First-principles data

Ag2Zn2In2TeSe5 [P1] was studied in r2SCAN, where its average nearest-neighbor distance around Se (CN = 4) equals 2.587 Å. monoclinic Se3Y2 [C2/m] was studied in r2SCAN, where its average nearest-neighbor distance around Se (CN = 4) equals 2.866 Å. triclinic Mg2S2Se3TeZn4 [P1] was studied in r2SCAN, where its average nearest-neighbor distance around Se (CN = 4) equals 2.504 Å. Within PBEsol, triclinic ordered Ag2ZnSiSe3.5S0.5 [P1] is found to have an average nearest-neighbor distance around Se (CN = 4) of 2.492 Å. monoclinic SSc2Se3Sn [Cm] was studied in r2SCAN, where its average nearest-neighbor distance around Se (CN = 4) equals 2.803 Å and its average nearest-neighbor distance around S (CN = 4) equals 2.652 Å. triclinic Cd2Hg4S3Se3 [P1] was studied in r2SCAN, where its average nearest-neighbor distance around Se (CN = 4) equals 2.669 Å. monoclinic CdMgSeTe2Zn [C2] was studied in r2SCAN, where its average nearest-neighbor distance around Se (CN = 4) equals 2.570 Å and its average nearest-neighbor distance around Te (CN = 4) equals 2.764 Å. Within r2SCAN, monoclinic ordered Cd0.2Hg0.8Se0.2S0.4Te0.4 [Cm] is found to have an average nearest-neighbor distance around Se (CN = 4) of 2.692 Å and an average nearest-neighbor distance around S (CN = 4) of 2.591 Å. CdZn3TeSe3 [Pm] was studied in HSE06, where its average nearest-neighbor distance around Se (CN = 4) equals 2.534 Å and its average nearest-neighbor distance around Te (CN = 4) equals 2.666 Å. Within HSE06, triclinic Ag2S2SeSiTeZn [P1] is found to have an average nearest-neighbor distance around Se (CN = 4) of 2.542 Å. Within r2SCAN, orthorhombic Cd3S2Se [Cmc2_1] is found to have an average nearest-neighbor distance around Se (CN = 4) of 2.654 Å. triclinic GeLi2MgSSe3 [P1] was studied in r2SCAN, where its average nearest-neighbor distance around Se (CN = 4) equals 2.517 Å. Within PBEsol, triclinic ordered Ag2HgSiTe2.5Se1.5 [P1] is found to have an average nearest-neighbor distance around Se (CN = 4) of 2.593 Å. Within HSE06, monoclinic ordered Cd0.25Hg0.25Zn0.5Se [Cm] is found to have an average nearest-neighbor distance around Se (CN = 4) of 2.571 Å. monoclinic ordered ZnSe0.5S0.25Te0.25 [Pm] was studied in r²SCAN+rVV10, where its average nearest-neighbor distance around Se (CN = 4) equals 2.509 Å and its average nearest-neighbor distance around S (CN = 4) equals 2.410 Å. monoclinic ordered LiAlTe0.5Se1.5 [C2] was studied in HSE06, where its average nearest-neighbor distance around Se (CN = 4) equals 2.490 Å and its average nearest-neighbor distance around Te (CN = 4) equals 2.669 Å. Within r2SCAN, triclinic ordered Hg0.5Zn0.5Se0.375S0.625 [P1] is found to have an average nearest-neighbor distance around Se (CN = 4) of 2.560 Å. Within HSE06, monoclinic Cd7S4Se2Te [Cm] is found to have an average nearest-neighbor distance around Se (CN = 4) of 2.654 Å and an average nearest-neighbor distance around Te (CN = 4) of 2.798 Å. Cd2Hg2SeS3 [C2] was studied in r2SCAN, where its average nearest-neighbor distance around Se (CN = 4) equals 2.654 Å and its average nearest-neighbor distance around S (CN = 4) equals 2.560 Å. Li2InAlSe2S2 [C2] was studied in r2SCAN, where its average nearest-neighbor distance around Se (CN = 4) equals 2.514 Å and its average nearest-neighbor distance around S (CN = 4) equals 2.420 Å. Within r2SCAN, triclinic BeCu2GeSeTe3 [P1] is found to have an average nearest-neighbor distance around Se (CN = 4) of 2.387 Å. Within r2SCAN, monoclinic Hg3SSe2 [Cc] is found to have an average nearest-neighbor distance around Se (CN = 4) of 2.675 Å. Within r2SCAN, Ag3SbS2Se2 [C2] is found to have an average nearest-neighbor distance around Se (CN = 4) of 2.634 Å. monoclinic F5SSeSi [Cm] was studied in r²SCAN+D3(BJ), where its average nearest-neighbor distance around Se (CN = 4) equals 2.424 Å and its average nearest-neighbor distance around S (CN = 4) equals 2.470 Å.